{"formula": "BaSrIrGa", "sg": "R3m", "xc": "r2SCAN", "mean atomic volume [Å^3/atom]": 35}
{"formula": "KTlAu2I4", "sg": "I222, #23", "xc": "HSE06", "mean atomic volume [Å^3/atom]": 42}
{"formula": "InCrO2", "sg": "R-3m, #166", "xc": "r2SCAN", "mean atomic volume [Å^3/atom]": 13}
{"formula": "TaTi2Nb12", "sg": "I4/m, #87", "xc": "r2SCAN", "mean atomic volume [Å^3/atom]": 18}
{"formula": "Cu2ZnGeTe4", "sg": "C2, #5", "xc": "SG4", "mean atomic volume [Å^3/atom]": 26}
{"formula": "NaInP", "sg": "P-1, #2", "xc": "HSE06", "mean atomic volume [Å^3/atom]": 25}
{"formula": "NbMo4CuAl2", "sg": "Pm", "xc": "r²SCAN+D3(BJ)", "mean atomic volume [Å^3/atom]": 15}
{"formula": "MgSn4Se5", "sg": "C2/m, #12", "xc": "SevenNet-l3i5 (machine-learned potential)", "mean atomic volume [Å^3/atom]": 27}
{"formula": "PdCu5", "sg": "Cmmm, #65", "xc": "SevenNet-l3i5 (machine-learned potential)", "mean atomic volume [Å^3/atom]": 12}
{"formula": "CaBi2O4", "sg": "C2/m", "xc": "r2SCAN", "mean atomic volume [Å^3/atom]": 17}
{"formula": "Na9TaV2Te12", "sg": "P3m1", "xc": "PET-MAD-S 1.6 (machine-learned potential)", "mean atomic volume [Å^3/atom]": 31}
{"formula": "TaNbWSi6", "sg": "Fmm2", "xc": "PBEsol", "mean atomic volume [Å^3/atom]": 14}
{"formula": "Zr2Rh2Au", "sg": "P4/mbm", "xc": "PBEsol", "mean atomic volume [Å^3/atom]": 18}
{"formula": "AlBNP", "sg": "P3m1, #156", "xc": "r2SCAN", "mean atomic volume [Å^3/atom]": 11}
{"formula": "Cu4PbGeS4Se2", "sg": "Cm", "xc": "r²SCAN+rVV10", "mean atomic volume [Å^3/atom]": 20}
{"formula": "Ti3Au3Zn3AlGa2", "sg": "P-1, #2", "xc": "LDA", "mean atomic volume [Å^3/atom]": 15}
{"formula": "ordered In0.25Ga0.75P0.75Sb0.25", "sg": "Cm, #8", "xc": "r2SCAN", "mean atomic volume [Å^3/atom]": 24}
{"formula": "BaSrIr4CuSb3", "sg": "I212121, #24", "xc": "r2SCAN", "mean atomic volume [Å^3/atom]": 21}
{"formula": "Ru2Pt2CuAgAl12", "sg": "I4mm, #107", "xc": "PBEsol", "mean atomic volume [Å^3/atom]": 17}
{"formula": "CuInSTe", "sg": "Cc, #9", "xc": "r2SCAN", "mean atomic volume [Å^3/atom]": 25}
{"formula": "BaCaTi2O6", "sg": "P4mm", "xc": "r2SCAN", "mean atomic volume [Å^3/atom]": 12}
{"formula": "Rb4Cd4O2Se3S", "sg": "P1, #1", "xc": "PBEsol", "mean atomic volume [Å^3/atom]": 26}
{"formula": "RuIn2", "sg": "P4/mmm, #123", "xc": "PBEsol", "mean atomic volume [Å^3/atom]": 21}
{"formula": "Zr3NbTa2Au4", "sg": "Amm2, #38", "xc": "HSE12", "mean atomic volume [Å^3/atom]": 19}
{"formula": "Al2GaB3N6", "sg": "P31m, #157", "xc": "PET-MAD-S 1.6 (machine-learned potential)", "mean atomic volume [Å^3/atom]": 8}
{"formula": "CoNi4Cu3", "sg": "P1, #1", "xc": "EAM (force field)", "mean atomic volume [Å^3/atom]": 11}
{"formula": "Ta2CoAl3", "sg": "P63/mmc, #194", "xc": "PBEsol", "mean atomic volume [Å^3/atom]": 14}
{"formula": "Li10ZnAgCu2", "sg": "C2, #5", "xc": "vdW-DF-C09", "mean atomic volume [Å^3/atom]": 15}
{"formula": "ordered Cs1.5K0.5ScInO4", "sg": "C2/m, #12", "xc": "r2SCAN", "mean atomic volume [Å^3/atom]": 16}
{"formula": "Ti2CPb", "sg": "C2/m", "xc": "r2SCAN", "mean atomic volume [Å^3/atom]": 16}
{"formula": "NbW2Mo", "sg": "Immm, #71", "xc": "r²SCAN+SOC", "mean atomic volume [Å^3/atom]": 16}
{"formula": "Pt6Cu5Al", "sg": "Cmmm", "xc": "EAM (force field)", "remark": "doubtful: it relaxed to a cell whose proportions differ from the given one's by over 8%", "mean atomic volume [Å^3/atom]": 13}